Calculations on cubic AlSb (+0.8% (001) biaxial strain) with PBEsol yield an energy relative to the unstrained cell of 0.925 meV/atom and a mean in-plane stress, positive in tension of 0.629 GPa.
Calculations on CsRbPtI6 (F-43m) (-1.6% biaxial strain in the (111) plane) with PBEsol yield an energy relative to the unstrained cell of 1.807 meV/atom and a mean in-plane stress, positive in tension of -0.474 GPa.
With SevenNet-0 (machine-learned potential), we obtain for BaPbZr2O6 (Pmm2, no. 25) (-3% (001) biaxial strain) an energy relative to the unstrained cell of 19.12 meV/atom and a mean in-plane stress, positive in tension of -6.021 GPa.
With LDA, we obtain for CuPt-ordered In2AsSb (R3m) (-0.8% biaxial strain in the (11-20) plane) an energy relative to the unstrained cell of 1.198 meV/atom and a mean in-plane stress, positive in tension of -0.790 GPa.
Calculations on CoIr2NiSi4 (Pm, no. 6) (-1.5% (001) biaxial strain) with SevenNet-0 (machine-learned potential) yield an energy relative to the unstrained cell of 4.268 meV/atom and a mean in-plane stress, positive in tension of -3.501 GPa.
With PET-OMat-S (machine-learned potential), we obtain for MnFeNi6 (P4/mmm) (-1.2% biaxial strain in the (110) plane) an energy relative to the unstrained cell of 3.691 meV/atom and a mean in-plane stress, positive in tension of -4.443 GPa.
Calculations on cubic diamond (C) (+2% biaxial strain in (001), no Poisson relaxation) with PBEsol yield an energy relative to the unstrained cell of 16.01 meV/atom and a mean in-plane stress, positive in tension of 22.33 GPa.
With Stillinger-Weber (force field), we obtain for a sheet of WMoSe4 (-1.6% biaxial strain in its plane) an energy relative to the unstrained cell of 7.582 meV/atom and a mean in-plane stress, positive in tension of -2.489 N/m.
Calculations on PbO (Pmn21, no. 31) (-0.8% (010) biaxial strain) with rev-vdW-DF2 yield an energy relative to the unstrained cell of 0.767 meV/atom and a mean in-plane stress, positive in tension of -0.599 GPa.
With r2SCAN, we obtain for Ba3ZrTi2O9 (Cmm2, no. 35) (-0.8% (100) biaxial strain) an energy relative to the unstrained cell of 1.887 meV/atom and a mean in-plane stress, positive in tension of -2.418 GPa.
With MACE-MPA-0 (machine-learned potential), we obtain for PbSi2Ge3 (P3m1, no. 156) (+2.25% (0001) biaxial strain) an energy relative to the unstrained cell of 7.548 meV/atom and a mean in-plane stress, positive in tension of 2.105 GPa.
Calculations on NiPt (P2, no. 3) (+1.6% uniaxial deformation along [001], cell otherwise fixed) with MACE-MPA-0 (machine-learned potential) yield an energy relative to the unstrained cell of 3.542 meV/atom and a uniaxial stress, positive in tension of 5.103 GPa.
With r2SCAN+rVV10, we obtain for GaS (R-3m, no. 166) (-2.4% (0001) biaxial strain) an energy relative to the unstrained cell of 12.04 meV/atom and a mean in-plane stress, positive in tension of -3.884 GPa.
With PBEsol, we obtain for a 2D sheet of Ga4Te2SeS (uniaxial ε = +2% along the shortest lattice translation) an energy relative to the unstrained cell of 2.327 meV/atom and a uniaxial stress, positive in tension of 1.235 N/m.
Calculations on BaSrGa4Te8 (C2, no. 5) (+0.75% [001] uniaxial strain) with PET-OMat-S (machine-learned potential) yield an energy relative to the unstrained cell of 0.173 meV/atom and a uniaxial stress, positive in tension of 0.206 GPa.
Calculations on Ca4Mg7Zn (Amm2) (+2% biaxial strain in the (001) plane, other dimensions held) with LDA (remark: doubtful) yield an energy relative to the unstrained cell of 5.842 meV/atom.